{"formula": "Bi4PbTe7", "sg": "#164", "case": "conduction electrons", "xc": "HSE06 + spin-orbit coupling", "Seebeck coefficient at 900 K (doping 1e+19 per cm³) [μV/K]": -24}
{"formula": "Au2InMn", "sg": "#10", "xc": "r2SCAN + spin-orbit coupling", "orbital moments (spins along [1 0 −0.11], Au) [μB]": 0.019, "orbital moments (spins along [1 0 −0.11], Mn) [μB]": -0.008, "orbital moments (spins along [1 0 −0.11], In) [μB]": -0.003, "orbital moments (spins along b, Au) [μB]": 0.019, "orbital moments (spins along b, Mn) [μB]": -0.009, "orbital moments (spins along b, In) [μB]": -0.003}
{"formula": "Y2CoIrAl", "sg": "Imm2", "xc": "r2SCAN + spin-orbit coupling", "orbital moments (spins along b, Y) [μB]": -0.001, "orbital moments (spins along b, Ir) [μB]": 0.025, "orbital moments (spins along b, Al) [μB]": -0.005, "orbital moments (spins along c, Y) [μB]": -0.002}
{"formula": "BaIrNiSr", "sg": "#160", "xc": "r2SCAN+rVV10", "volume [Å³ per atom]": 31.7}
{"formula": "CoNiSi2Sr", "sg": "#119", "xc": "r2SCAN + spin-orbit coupling", "orbital moments (spins along c, Co) [μB]": 0.039, "orbital moments (spins along a, Co) [μB]": 0.038}
{"formula": "Ca2CoLaSr", "sg": "#123", "xc": "r2SCAN + spin-orbit coupling", "magnetic anisotropy constant [MJ/m³]": -0.069, "magnetic anisotropy energy [meV per magnetic atom]": -0.079}
{"formula": "Pt2Y3", "sg": "#127", "xc": "DFT-r2SCAN", "field gradient Vzz (Pt) [×10²¹ V/m²]": -14.8, "field gradient's asymmetry (Pt)": 0.55}
{"formula": "AuO6RhSr2", "sg": "#12", "case": "Au-197 Mossbauer data", "xc": "DFT-r2SCAN", "quadrupole splitting (Au) [mm/s]": 3.07, "field gradient Vzz (Au) [×10²¹ V/m²]": 28.7, "field gradient's asymmetry (Au)": 0.23}
{"formula": "CdCu2GeS2Te2", "sg": "#5", "xc": "GW (G₀W₀@r2SCAN)", "calculated least direct gap [eV]": 0.96, "calculated band gap with spin-orbit coupling [eV]": 0.92, "calculated least direct gap with spin-orbit coupling [eV]": 0.92}
{"formula": "ferrous orthosilicate", "sg": "#148", "case": "at a temperature of 300 K", "xc": "r2SCAN+U", "lattice thermal conductivity [W/(m K)]": 9.6, "isotopically pure lattice thermal conductivity [W/(m K)]": 9.6, "lattice thermal conductivity in 100 nm grains [W/(m K)]": 6.9, "lattice thermal diffusivity [mm²/s]": 3.2, "heat capacity weighted anharmonic linewidth percent of frequency": 1.6, "lab value": "Fe2SiO4 (fayalite, Pnma): thermal conductivity 3.16 W/(m K) (293 K)"}
{"formula": "CaLaSb", "sg": "I4/mmm", "xc": "r2SCAN+rVV10", "highest NQR line (La) [MHz]": 1.24, "field gradient Vzz (Sb) [×10²¹ V/m²]": -0.87, "quadrupole coupling size (Sb) [MHz]": 11.4, "highest NQR line (Sb) [MHz]": 3.42}
{"formula": "La8AuSn2", "sg": "C2/m", "xc": "DFT-r2SCAN", "field gradient Vzz (Au) [×10²¹ V/m²]": -6.18, "field gradient's asymmetry (Au)": 0.04, "quadrupole coupling size (Au) [MHz]": 81.8, "highest NQR line (Au) [MHz]": 40.9}
{"formula": "a-GeO2-Bi2O3-SiO2 (molar ratio 72.3:20.5:7.2)", "xc": "DFT-r2SCAN", "remark": "a learned potential made the glass", "static dielectric constant": 13.409}
{"formula": "VW2Al8", "sg": "C2/m", "xc": "DFT-r2SCAN", "universal anisotropy index": 0.50}
{"formula": "Cs4NaCe3Se8", "sg": "R-3m", "xc": "DFT-HSE06", "sizes of the largest moments within atomic spheres (Ce) [μB]": 1.00}
{"formula": "Tl3Fe2Cl8", "sg": "P-1", "xc": "DFT-r2SCAN", "Curie Weiss temperature [K]": -11}